Simulation summary

crystal  case  functional  remark  result
Mg-doped Σ3 (112)[1$\bar{1}$0] symmetric tilt grain boundary of fcc Cu  Cu substitutional site, 1.1 Å off the boundary plane, 1 solute/0.63 nm²  r2SCAN  this method missed its lab check  segregation energy from a substitutional site in bulk Cu (negative if bound) 0.03 eV
Al at the coincidence interface of Cu(001) with TiN(001)  substituting for Cu 0.9 Å from the interface plane, one solute atom per 0.83 nm², matched at 13:9 surface cells, rotated by 33.7°, TiN strained by 1.5% and 1.5%  r2SCAN  not checked against measurements; an idealized interface, with no sites tried inside the TiN  segregation energy from a substitutional site in bulk Cu (negative if bound) -0.15 eV
Mn at the coincidence interface of Cu(111) with Ti(0001)  one solute atom per 0.66 nm², matched at 4:3 surface cells, rotated by 30°, Ti strained by -0.6% and -0.6%  RPBE  not checked against measurements; an idealized interface, with no sites tried inside the Ti  segregation energy from a substitutional site in bulk Cu (negative if bound) (most stable site) -0.04 eV
P at the Cu(111)/3C-SiC(111) coincidence interface with Si-terminated SiC  substitution at the most open Cu site, coverage one solute per 0.72 nm², 13 and 9 surface cells matched, relative rotation 13.9°, SiC strained -1.4% and -1.4%  r2SCAN  not checked against measurements; an idealized interface, with no sites tried inside the SiC  segregation energy from a substitutional site in bulk Cu (negative if bound) -0.13 eV
ruthenium at the coincidence-lattice interface of copper (111) with the nitrogen-terminated (0001) face of WC-type TaN  solute coverage 1 atom per 0.66 nm², 4:3 coincidence cell, 30° rotation, TaN strained -0.6% and -0.6%  RPBE  not checked against measurements; an idealized interface, with no sites tried inside the TaN  segregation energy from a substitutional site in bulk Cu (negative if bound) (most stable site) -0.26 eV
Si at the coincidence interface of Cu(111) with bcc Ta(110)  substituting on the most compressed Cu site, one solute atom per 0.78 nm², matched at 14:10 surface cells, rotated by 10.2°, Ta strained by 3.1% and -2.7%  r2SCAN  not checked against measurements; an idealized interface, with no sites tried inside the Ta  segregation energy from a substitutional site in bulk Cu (negative if bound) -0.02 eV
P at the Cu(111)/α-quartz SiO$_2$(0001) coincidence interface with O-terminated SiO$_2$  most compressed Cu site substituted (one solute per 0.66 nm²), 4:1 commensurate cells, misorientation 0°, SiO$_2$ strains 2.8% and 2.8%  r2SCAN  not checked against measurements; an idealized interface, with no sites tried inside the SiO2  segregation energy from a substitutional site in bulk Cu (negative if bound) 0.13 eV
titanium at the coincidence-lattice interface of copper (111) with the (0001) face of β-phase Si$_3$N$_4$  solute coverage 1 atom per 0.50 nm², 9:1 coincidence cell, 0° rotation, Si$_3$N$_4$ strained -0.3% and -0.3%  RPBE  not checked against measurements; an idealized interface, with no sites tried inside the Si3N4  segregation energy from a substitutional site in bulk Cu (negative if bound) (most stable site) -0.89 eV
Ag at the coincidence-site interface formed by Cu(111) and wurtzite-type AlN(0001) with Al termination  solute replacing Cu, d = 1.3 Å from the interface plane, solute density 1/0.72 nm⁻², coincidence cell 13:9, twist 13.9°, ε(AlN) = -2.2%, -2.2%  r2SCAN  not checked against measurements; an idealized interface, with no sites tried inside the AlN  segregation energy from a substitutional site in bulk Cu (negative if bound) -0.17 eV